Computed values

crystal; symmetry; system; method; remark; electron work function [eV]
Co2NiAl3; P4/mmm; (110) surface, film thickness 8.0 Å; r2SCAN; -; 4.86
Ti2Mo; I4/mmm; (001) surface, 9.4 Å film; PBEsol; -; 3.53
ScZrRu2; Fm-3m; (110) surface, film thickness 4.5 Å; PBEsol; -; 4.16
TaS2; -; two-dimensional (2D) nanosheet; PBEsol; doubtful: the cell's symmetry or starting geometry may have kept it from a lower structure; 5.95
Zr2Co2Sn; Cmmm; (100) surface, film thickness 7.8 Å; LDA; -; 4.14
Hf2TaSe6; C2/m; two-dimensional (2D) nanosheet, 1 ML; r²SCAN+SOC; doubtful; 4.98
Sc3Ru2Ir; P-3m1; (10-10) surface, film thickness 7.8 Å; MS-PBEl; -; 3.59
Pt3Te2; R32; (10-11) surface, film thickness 14.1 Å; PBEsol; -; 4.51
SrAgCrTe3; P2_1/m; (010) surface, film thickness 8.4 Å; BEEF-vdW; -; 4.63
TiF; R-3m; sheet, 4 layers; r²SCAN+D3(BJ); -; 4.09
PdAuIn2; P4/mmm; (110) surface, film thickness 7.0 Å; r²SCAN+SOC; -; 4.52
CaRuRhC2; I-4m2; (100) surface, 14.8 Å film; rev-vdW-DF2; -; 4.94
Sc2Zn2Sn; -; (100) slab, approximately 10 Å thick, indexed in the ordered unit cell, with Lu on the outermost Sc sites; HSE06; -; 3.39
NiCu5; C2/m; (100) surface, film thickness 11.3 Å; PBEsol; -; 4.60
TiIrO4; -; (110) slab, ~9 Å thick ({100} of the parent tetragonal lattice), outermost O replaced by S; rev-vdW-DF2; -; 6.12
TiNi5Cu2; I4/mmm; (100) surface, film thickness 9.0 Å; r2SCAN; -; 4.63